Calculated properties

We ran r2SCAN on interstitial Pt (Pt$_{i}$) in BN (F$\bar{4}$3m) and found that its distance from the Pt atom to its nearest neighbour, B (charge +2) is 1.89 Å.